DFT results

r2SCAN meta-GGA gives dinickel germanide (Ni2Ge) in P6_3/mmc (+1% (0001) biaxial strain) a lowest q = 0 optical phonon frequency ν_opt (minus sign if imaginary) of 88.91 cm-1.

r2SCAN meta-GGA predicts that Sc3InAlN5 in I4mm has an average electron effective mass of 0.30 m0.

AM05 gives CoNiCu in I4mm a theoretical band gap of 0.00 eV.

PET-OMat-S (machine-learned potential) predicts that Ge3S2Se in C2/c has a formation enthalpy of -0.20 eV/atom.

HSE06 hybrid DFT gives CuAgB2S2Se2 in C2 a theoretical band gap of 2.64 eV.

r²SCAN+D4 gives Ba3Mg4O7 in Immm a mean density of states in a window of roughly ±0.4 eV centred on E_F of 0.084 states/eV per atom.

r2SCAN meta-GGA gives KSrRhH6 in F-43m (+1% (110) biaxial strain) a lowest q = 0 optical phonon frequency ν_opt (minus sign if imaginary) of 115.6 cm-1, an orientationally averaged electronic relative permittivity ε_r,∞ of 3.372 and a long-wavelength index of refraction (isotropic average) of 1.836.

GGA-PBEsol gives Cd6ZnSe7 in R3m a lowest q = 0 optical phonon frequency ν_opt (minus sign if imaginary) of 19.15 cm-1.

HISS gives CaLa2Mg in P4mm a theoretical band gap of 0.00 eV.

PET-OMAD-S+D3(BJ) (machine-learned potential) gives GaAl2NP2 in Imm2 (at a pressure of 4.5 GPa) a mean atomic volume of 15.7 Å³ per atom.

GGA-PBEsol predicts that NbPd2 in Cmcm has a mean atomic volume of 15.3 Å³ per atom.

SOGGA predicts that AgPbP in R3m has a G_Hill of 12.76 GPa, a polycrystalline Young's modulus (Hill) of 34.80 GPa, an elastic stiffness coefficient c11 of 56.02 GPa, an elastic stiffness coefficient c12 of 18.06 GPa and an elastic stiffness coefficient c13 of 25.73 GPa.